First-principles data

Rb2S in Fm-3m, in the unit cell of K2S
functional: r2SCAN meta-GGA
mean nearest-neighbor separation: 3.208 Å
⟨d_NN⟩ (Rb site, 4-fold coordination): 3.208 Å

SrHgIn2Ge in I4mm, -2.4% biaxial strain in the (110) plane, other dimensions held
functional: DFT (PBEsol)
mean nearest-neighbor separation: 2.831 Å
minimum first-shell coordination distance d_min of In: 2.791 Å
longest In bond length in the first coordination shell: 2.836 Å

WZr3Se4Te4 in P3m1, on the lattice of WMo3Se4Te4
functional: r²SCAN+rVV10
mean nearest-neighbor separation: 2.737 Å
⟨d_NN⟩ (Zr site, 6-fold coordination): 2.802 Å

InAl3AsBi3 in R3m, on the lattice of InAl3AsSb3
functional: r2SCAN meta-GGA
mean nearest-neighbor separation: 2.613 Å
⟨d_NN⟩ (Bi site, 4-fold coordination): 2.712 Å

Li2ClI in I-42d, +3% biaxial strain in the (001) plane, other dimensions held
functional: r2SCAN meta-GGA
mean nearest-neighbor separation: 2.542 Å
minimum first-shell coordination distance d_min of Li: 2.448 Å
longest Li bond length in the first coordination shell: 2.448 Å

Au2AgSn2 in P3m1, on the lattice of Pd2AgSn2
functional: r2SCAN meta-GGA
mean nearest-neighbor separation: 2.666 Å
⟨d_NN⟩ (Au site, 11-fold coordination): 2.910 Å

YAsO3 in R3m, in the unit cell of InAsO3
functional: r2SCAN meta-GGA
mean nearest-neighbor separation: 1.842 Å
⟨d_NN⟩ (Y site, 6-fold coordination): 2.205 Å

InGa5Bi6 in P3m1, (0001)-plane biaxial strain: -3%, cell clamped out of plane
functional: r2SCAN meta-GGA
mean nearest-neighbor separation: 2.715 Å
minimum first-shell coordination distance d_min of Bi: 2.701 Å
longest Bi bond length in the first coordination shell: 2.867 Å

L12 TiCo3, (110)-plane biaxial strain: +2.4%, cell clamped out of plane
functional: r2SCAN meta-GGA
remark: doubtful
mean nearest-neighbor separation: 2.536 Å
minimum first-shell coordination distance d_min of Co: 2.536 Å
longest Co bond length in the first coordination shell: 2.597 Å

Au2AgAl in Cmmm, in the unit cell of Au2AgZn
functional: DFT (PBEsol)
mean nearest-neighbor separation: 2.814 Å
⟨d_NN⟩ (Al site, 12-fold coordination): 2.844 Å

SrRhF6 in R-3
functional: r2SCAN meta-GGA
mean nearest-neighbor separation: 1.981 Å
⟨d_NN⟩ (Sr site, 6-fold coordination): 2.443 Å

Hf3CN2 in I4/mmm, in the unit cell of Ti3CN2
functional: r2SCAN meta-GGA
mean nearest-neighbor separation: 2.125 Å
⟨d_NN⟩ (Hf site, 6-fold coordination): 2.135 Å

BaCu2Al in R-3m, [0001] axis strained by +2.25%, remaining dimensions unchanged
functional: r2SCAN meta-GGA
mean nearest-neighbor separation: 2.684 Å
minimum first-shell coordination distance d_min of Al: 2.501 Å
longest Al bond length in the first coordination shell: 2.502 Å

HfTaPt10 in C2/m, (001)-plane biaxial strain: -3%, cell clamped out of plane
functional: r2SCAN meta-GGA
mean nearest-neighbor separation: 2.706 Å
minimum first-shell coordination distance d_min of Pt: 2.683 Å
longest Pt bond length in the first coordination shell: 2.859 Å

Ti2Cd in I4/mmm, in the unit cell of Ti2Ir
functional: r2SCAN meta-GGA
mean nearest-neighbor separation: 2.677 Å
⟨d_NN⟩ (Cd site, 8-fold coordination): 2.739 Å

Lu3HfPd4 in Cm, [001] axis strained by +1.6%, remaining dimensions unchanged
functional: r2SCAN meta-GGA
mean nearest-neighbor separation: 2.805 Å
minimum first-shell coordination distance d_min of Lu: 2.804 Å
longest Lu bond length in the first coordination shell: 3.009 Å

Ag2CuSiTe4 in I-42m, [001] axis strained by +3%, remaining dimensions unchanged
functional: r2SCAN meta-GGA
mean nearest-neighbor separation: 2.631 Å
minimum first-shell coordination distance d_min of Si: 2.571 Å
longest Si bond length in the first coordination shell: 2.571 Å

zircon-type BiVO4, (001)-plane biaxial strain: +1.6%, cell clamped out of plane
functional: r2SCAN meta-GGA
mean nearest-neighbor separation: 1.839 Å
minimum first-shell coordination distance d_min of Bi: 2.437 Å
longest Bi bond length in the first coordination shell: 2.510 Å

ScInS3 in P21/m, +1.5% uniaxial strain along [010], other dimensions held
functional: HSE06+D3
mean nearest-neighbor separation: 2.464 Å
minimum first-shell coordination distance d_min of In: 2.386 Å
longest In bond length in the first coordination shell: 2.574 Å

Mn2CoZn in P4mm, (100)-plane biaxial strain: +1.5%, cell clamped out of plane
functional: r2SCAN meta-GGA
mean nearest-neighbor separation: 2.547 Å
minimum first-shell coordination distance d_min of Co: 2.477 Å
longest Co bond length in the first coordination shell: 3.076 Å

Ni2CuSn in I4/mmm, (001)-plane biaxial strain: +2%, cell clamped out of plane
functional: r2SCAN meta-GGA
mean nearest-neighbor separation: 2.625 Å
minimum first-shell coordination distance d_min of Cu: 2.625 Å
longest Cu bond length in the first coordination shell: 2.782 Å

Zn2Y6Ga3Si in I4mm, in the unit cell of Mg2Y6Ga3Si
functional: r2SCAN meta-GGA
mean nearest-neighbor separation: 3.122 Å
⟨d_NN⟩ (Zn site, 14-fold coordination): 3.340 Å

Li6NBr3 in P-3m1, in the unit cell of Li6NCl3
functional: HSE06 hybrid DFT
mean nearest-neighbor separation: 2.244 Å
⟨d_NN⟩ (Br site, 6-fold coordination): 2.551 Å

Pd9InSb2 in P-3m1, strained +4.5% in shear between [0001] and [1-100]
functional: r2SCAN meta-GGA
mean nearest-neighbor separation: 2.798 Å
minimum first-shell coordination distance d_min of Sb: 2.786 Å
longest Sb bond length in the first coordination shell: 2.951 Å

Zn3Ge in Pm-3m, on the lattice of Cu3Ge
functional: r2SCAN meta-GGA
mean nearest-neighbor separation: 2.596 Å
⟨d_NN⟩ (Zn site, 12-fold coordination): 2.596 Å

NaTlFe2Se4 in C2, in the unit cell of NaTlFe2S4
functional: DFT (PBEsol)
mean nearest-neighbor separation: 2.439 Å
⟨d_NN⟩ (Se site, 2-fold coordination): 2.268 Å

WMoGa in I4mm, in the unit cell of TaMoGa
functional: r2SCAN meta-GGA
mean nearest-neighbor separation: 2.748 Å
⟨d_NN⟩ (W site, 10-fold coordination): 2.786 Å

Be2Sn2P3As in C2, +2.4% biaxial strain in the (001) plane, other dimensions held
functional: r2SCAN meta-GGA
mean nearest-neighbor separation: 2.322 Å
minimum first-shell coordination distance d_min of As: 2.310 Å
longest As bond length in the first coordination shell: 2.310 Å

Hf2Sn3S10 in P-3m1, strained +5.4% in shear between [11-20] and [0001]
functional: r²SCAN+D3(BJ)
mean nearest-neighbor separation: 2.551 Å
minimum first-shell coordination distance d_min of Sn: 2.557 Å
longest Sn bond length in the first coordination shell: 2.573 Å

Ti4TaRh3 in P4/mmm, in the unit cell of Ti4TaCu3
functional: r2SCAN meta-GGA
mean nearest-neighbor separation: 2.693 Å
⟨d_NN⟩ (Rh site, 12-fold coordination): 2.728 Å

Cd2Ni3Si in R-3m, in the unit cell of Mg2Ni3Si
functional: r2SCAN meta-GGA
mean nearest-neighbor separation: 2.449 Å
⟨d_NN⟩ (Cd site, 16-fold coordination): 2.843 Å

In3Al2P4Sb in R3m, in the unit cell of In3Al2As4Sb
functional: r2SCAN meta-GGA
mean nearest-neighbor separation: 2.568 Å
⟨d_NN⟩ (P site, 4-fold coordination): 2.582 Å